{"compound": "InGa3S4", "space_group": "P3m1", "system": "lattice parameters set to InGa3Se4 values", "method": "LDA", "electron effective mass [m0]": 0.16}
{"compound": "SiC", "space_group": "P3m1", "lab value": "SiC (phase not stated): electron mass 0.6 m_e (mean value)", "method": "PBE+D3(BJ)", "electron effective mass [m0]": 0.35}
{"compound": "rorisite (CaFCl)", "space_group": "P4/nmm", "method": "GLLB-SC", "electron effective mass [m0]": 0.64}
{"compound": "MgZnO2", "space_group": "R-3m", "system": "+2% biaxial strain in the (0001) plane", "method": "WC", "electron effective mass [m0]": 0.24}